Calculated properties

Crystal; Case; Theory; Remark; Result
Si(NHSiH3)(OH)2-NHSiH3 + HO2⁻ (O-O intact) in aqueous solution, Si-N bond cleavage (silicon nitride cluster model); 3 added explicit waters, c(etchant) = 1 mol/L, along the associative path; LC-ωPBE-D3(BJ)/SMD//B3LYP-D4; "this method missed its lab check; ωB97M-V's Si-N barriers are far below those from measured etch rates"; "Gibbs energy barrier at 25 °C (largest rise from the reactants or any minimum reached first) 59.2 kJ/mol; log10 of the Eyring rate per bond in s⁻¹ (25 °C, 1 mol/L of etchant) 2.4"
combined attack of H3PO4 and H3O⁺ on a SiF3-OSi(OH)3 cluster representing SiO2 with Si–O bond rupture in aqueous medium; 1 M pre-complexed etchant, +3 explicit H2O, associative route; ωB97M-V/SMD//B3LYP-D4; this method missed its lab check; "Gibbs energy barrier at 25 °C (largest rise from the reactants or any minimum reached first) 58.5 kJ/mol; log10 of the Eyring rate per bond in s⁻¹ (25 °C, 1 mol/L of preassociated etchant) 2.5"
the aqueous cleavage of the Zr-O bond of ZrF3-OZr(OH)3 (a cluster model of ZrO2) by H3PO4; 3 further explicit waters, etchant at 1 mol/L, a second alternative to the lowest path found, a path on which the metal first binds the new group; LC-ωPBE-D3(BJ)/SMD//B3LYP-D4; "this method missed its lab check; the metal has fewer neighbors than in many solids, so may react far more easily than its film; the metal may hold too few waters; ωB97M-V's barriers on metals are below measured ones; forms with a further bridge, which can be much lower, were left out"; Gibbs energy barrier at 25 °C (largest rise from the reactants or any minimum reached first) 46.2 kJ/mol
the aqueous cleavage of the Si-N bond of Si(SiH3)3-NHSiH3 (a cluster model of silicon-rich nitride) by HF2⁻; 3 further explicit waters, etchant at 1 mol/L, associative path; LC-ωPBE-D3(BJ)/SMD//B3LYP-D4; "this method missed its lab check; ωB97M-V's Si-N barriers are far below those from measured etch rates"; "Gibbs energy barrier at 25 °C (largest rise from the reactants or any minimum reached first) 48.0 kJ/mol; log10 of the Eyring rate per bond in s⁻¹ (25 °C, 1 mol/L of etchant) 4.4"
water attack on cluster-modeled SiO2 (Si(OH)3-OSi(OH)3) with Si-O bond rupture in aqueous solution; extra explicit H2O: 6, medium: pure water, mechanism: associative; PBE0-D3(BJ)/SMD//B3LYP-D4; this method missed its lab check; "Gibbs energy barrier at 25 °C (largest rise from the reactants or any minimum reached first) 80.3 kJ/mol; log10 of the Eyring rate per bond in s⁻¹ (25 °C, in pure water) -1.3"
the aqueous oxidation of the Si-Si bond of Si(OH)3-SiH2F (a cluster model of silicon) by HO2⁻; 3 further explicit waters, etchant at 1 mol/L, multistep oxidation; ωB97M-V/C-PCM//B3LYP-D4; this method missed its lab check; "Gibbs energy barrier at 25 °C (largest rise from the reactants or any minimum reached first) 34.2 kJ/mol; log10 of the Eyring rate per bond in s⁻¹ (25 °C, 1 mol/L of etchant) 6.8"
oxidation in aqueous solution of the Si-Si bond in SiF2-Si on an edge of a ten-silicon-atom cage capped with H, mimicking a (100) face, by H2O2 together with F⁻ ions; +3 explicit H2O, [etchant] = 1 mol/L, preassociated, alternative to the lowest path, stepwise oxidation; PBE0-D3(BJ)/SMD//B3LYP-D4; "this method missed its lab check; the vibrations don't confirm a saddle"; Gibbs energy barrier at 25 °C (largest rise from the reactants or any minimum reached first) 49.0 kJ/mol
aqueous Si(OSiH3)3-OH + NH3 reaction (Si–O cleavage, SiO2 cluster model); 3 added explicit waters, c(etchant) = 1 mol/L, along the associative path; LC-ωPBE-D3(BJ)/SMD//B3LYP-D4; this method missed its lab check; "Gibbs energy barrier at 25 °C (largest rise from the reactants or any minimum reached first) 132.4 kJ/mol; log10 of the Eyring rate per bond in s⁻¹ (25 °C, 1 mol/L of etchant) -10.4"
the aqueous cleavage of the Si-N bond of Si(OH)3-NH2 (a cluster model of silicon nitride) by HF2⁻; 6 further explicit waters, etchant at 1 mol/L, associative path; LC-ωPBE-D3(BJ)/SMD//B3LYP-D4; "this method missed its lab check; ωB97M-V's Si-N barriers are far below those from measured etch rates"; "Gibbs energy barrier at 25 °C (largest rise from the reactants or any minimum reached first) 26.6 kJ/mol; log10 of the Eyring rate per bond in s⁻¹ (25 °C, 1 mol/L of etchant) 8.1"
the aqueous cleavage of the Si-Ge bond of SiH3-GeH3 (a cluster model of SiGe) by water (helped by H3PO4); 3 further explicit waters, etchant at 1 mol/L, direct path with no adduct; r²SCAN-D4/SMD//B3LYP-D4; "this method missed its lab check; ωB97M-V's barriers for Ge and SiGe are far above those from measured etch rates"; "Gibbs energy barrier at 25 °C (largest rise from the reactants or any minimum reached first) 115.5 kJ/mol; log10 of the Eyring rate per bond in s⁻¹ (25 °C, 1 mol/L of etchant) -7.4"
aqueous oxidation of the Ge-H bond of GeH(SiH3)2-H (a SiGe cluster model) by H2O2 with HCl; concerted oxidation pathway, 3 extra explicit waters, 1 mol L⁻¹ pre-associated etchant; r²SCAN-D4/SMD//B3LYP-D4; "this method missed its lab check; B3LYP-D4 and ωB97M-V disagree, so the saddle may be misplaced; ωB97M-V's barriers for Ge and SiGe are far above those from measured etch rates"; "Gibbs energy barrier at 25 °C (largest rise from the reactants or any minimum reached first) 75.9 kJ/mol; log10 of the Eyring rate per bond in s⁻¹ (25 °C, 1 mol/L of preassociated etchant) -0.5"
aqueous Ga(OH)2(H2O)-AsH2 + HF reaction (Ga–As cleavage, GaAs cluster model); no extra explicit H2O, [etchant] = 1 M, pathway where the new group coordinates to the metal first; PBE0-D3(BJ)/SMD//B3LYP-D4; "this method missed its lab check; the metal has fewer neighbors than in many solids, so may react far more easily than its film; the metal may hold too few waters; ωB97M-V's barriers on metals are below measured ones"; "Gibbs energy barrier at 25 °C (largest rise from the reactants or any minimum reached first) 77.5 kJ/mol; log10 of the Eyring rate per bond in s⁻¹ (25 °C, 1 mol/L of etchant) -0.8"
the aqueous cleavage of the Si-Si bond of SiH(OH)-SiH2 in the ring SiH(OH)(SiH2)5 (a cluster model of amorphous silicon) by water; 3 further explicit waters, in pure water, direct path with no adduct; LC-ωPBE-D3(BJ)/SMD//B3LYP-D4; this method missed its lab check; "Gibbs energy barrier at 25 °C (largest rise from the reactants or any minimum reached first) 106.7 kJ/mol; log10 of the Eyring rate per bond in s⁻¹ (25 °C, in pure water) -5.9"
Si-Si bond oxidation by CH3CO3H with HF in aqueous solution, SiH(SiH3)(OH)-SiH3 cluster model of silicon; microsolvated by 3 additional waters, 1 M etchant with its components preassociated, oxidation via a stepwise route; PBE0-D3(BJ)/SMD//B3LYP-D4; this method missed its lab check; "Gibbs energy barrier at 25 °C (largest rise from the reactants or any minimum reached first) 71.4 kJ/mol; log10 of the Eyring rate per bond in s⁻¹ (25 °C, 1 mol/L of preassociated etchant) 0.3"
aqueous cleavage of the Hf-O bond of Hf(OH)3-OZr(OH)3 (a cluster model of doped or mixed HfO2) by H3PO4; microsolvated by 3 additional H2O, etchant at 1 M, associative route (new group binds the metal first), not the lowest identified; PBE0-D3(BJ)/SMD//B3LYP-D4; "this method missed its lab check; a structure keeps a stray imaginary mode; the metal has fewer neighbors than in many solids, so may react far more easily than its film; the metal may hold too few waters; ωB97M-V's barriers on metals are below measured ones; forms with a further bridge, which can be much lower, were left out"; Gibbs energy barrier at 25 °C (largest rise from the reactants or any minimum reached first) 57.3 kJ/mol
aqueous Ti(OH)F2-OTi(OH)3 + H3PO4 reaction (Ti–O cleavage, TiO2 cluster model); 3 additional explicit waters, etchant concentration 1 mol/L, via initial coordination of the entering group to the metal; r²SCAN-D4/SMD//B3LYP-D4; "this method missed its lab check; the metal has fewer neighbors than in many solids, so may react far more easily than its film; the metal may hold too few waters; ωB97M-V's barriers on metals are below measured ones; forms with a further bridge, which can be much lower, were left out"; "Gibbs energy barrier at 25 °C (largest rise from the reactants or any minimum reached first) 54.9 kJ/mol; log10 of the Eyring rate per bond in s⁻¹ (25 °C, 1 mol/L of etchant) 3.2"